AlHfIrMg (#216); r²SCAN; a-axis length 6.388 Å; crystal density 10.76 g/cm3; average nearest-neighbor distance 2.766 Å; average distance from Hf to its 8 nearest neighbors 2.766 Å
VTi2SiC4 (P3m1), -1.5% uniaxial strain along [11-20]; r²SCAN; a-axis length 3.211 Å; c-axis length 10.73 Å; crystal density 3.900 g/cm3; average nearest-neighbor distance 1.942 Å; minimum distance from Si to its nearest neighbors 1.878 Å; first-shell Si bond distance (max.) 1.948 Å